DFT results

Task: estimate the rev-vdW-DF2 result for SiH2CH3* → SiHCH3* + H* on Ru(0001).
Answer: Si-H distance in the transition state (breaking bond) 2.25 Å, magnitude of the transition state's imaginary frequency (rigid slab) 314 cm-1, net Bader charge on the adsorbate in the transition state 0.30 e and zero-point correction to the forward barrier -0.02 eV

Task: estimate the DFT-r2SCAN result for an O atom (bonded to 2 In, 1 Ga and 1 Zn; 2.90 Å from the defect) at an O vacancy holding two H (charge +2; as one H on metal and a hydroxyl; the missing O was bonded to 2 In and 2 Zn; nearest metals In at 2.0 Å, In at 2.2 Å, Zn at 2.2 Å, Zn at 2.3 Å and Ga at 3.4 Å) in InGaZnO4 (amorphous, low density, 5.24 g/cm³) (remark: such values missed their lab check; a learned potential made the glass).
Answer: quadrupole coupling C_Q of ¹⁷O 1.78 MHz and field-gradient asymmetry η 0.62

Task: estimate the r²SCAN+rVV10 result for a free-standing (010) slab of polar orthorhombic (Pca21) HfO2 with 6 cation layers (polar axis along c, 1 O per surface replaced by 2 F each, per 26 Å² cell) (remark: not checked against measurements; the k-mesh can miss a band edge).
Answer: electron affinity (from the bulk band edge, mean of both faces) 4.08 eV

Task: estimate the transition-state theory on rev-vdW-DF2//r²SCAN+rVV10 result for the reaction [C6H5N]H* + Mo(NMe2)4 → [C6H5N]Mo(NMe2)3* + HNMe2 (Mo(NMe2)4 = tetrakis(dimethylamido)molybdenum) at a full inhibitor layer of aniline (bound by aniline → C6H6N* + ½ H2; 2.6 per nm²) on bare Mo(110) surface (A = 1.54 nm², P = 10 Pa) (remark: not checked against measurements; with estimated vibrations).
Answer: Arrhenius activation energy of the reaction from the adsorbed state (250 °C) 1.67 eV, log10 of the rate constant of the reaction from the adsorbed state in s⁻¹ (250 °C) -6.7, log10 of the reverse rate constant in s⁻¹ (250 °C) 1.9 and log10 of the reaction probability per collision (250 °C) -20.0

Q: What does RPBE give for interfacial S in the Rh(111)/Ti-TiN(111) coincidence interface (Ti-terminated TiN) (one solute per 1.00 nm² of interface, lattice-matched at 16:13 surface cells with a 13.9° twist, mismatch strain of -0.4% and -0.4% taken up by TiN) (remark: the same calculation in r2SCAN missed its lab check; an idealized interface, with no sites tried inside the TiN; the conductor would break within itself first)?
A: The Rice-Wang change in the work of separation per solute atom (negative if embrittling) (solute on the TiN fracture surface) is -3.87 eV.

Q: What does DD-r²SCAN give for carbon at the oxygen position (C_O) in alpha-quartz silicon(IV) oxide (net spin moment: 1 μB for charge +1, 2 μB for charge 0, metastable defect configuration for charge 0) (remark: one charge is never the lowest (negative U); one vibration describes it poorly; such values missed their lab check)?
A: The Huang Rhys factor (charge +1, from the geometry of charge 0) is 95, the effective phonon energy (charge +1, along the +1/0 configuration coordinate) is 24 meV, the Huang Rhys factor (charge 0, from the geometry of charge +1) is 190, the effective phonon energy (charge 0, along the +1/0 configuration coordinate) is 15 meV and the emission width at 0 K (hole capture at charge 0) is 0.52 eV.

Task: estimate the LC-ωPBE-D3(BJ)/SMD//B3LYP-D4 with no outer waters result for the aqueous conversion of [Sn(HPO4)(OH)2]²⁻ (trigonal pyramidal, singlet, ligand bound by 1 phosphoryl O, protonated at phosphoryl O) to [Sn(PO4)(OH)]²⁻ (trigonal pyramidal, singlet, ligand bound by 2 phosphoryl O) (balanced by liquid water; ligand, in any protonation state: phosphate) (remark: not checked against measurements).
Answer: standard Gibbs energy change at 25 °C 4.3 kJ/mol

Q: What does ωB97M-V/SMD//B3LYP-D4 give for the aqueous cleavage of the Ge-O bond of Ge(OH)3-OGeH3 (a cluster model of GeO2) by HF2⁻ (3 further explicit waters, etchant at 1 mol/L, associative path) (remark: this method missed its lab check)?
A: The Gibbs energy of the product complex relative to the separated reactants (25 °C) is -10.3 kJ/mol.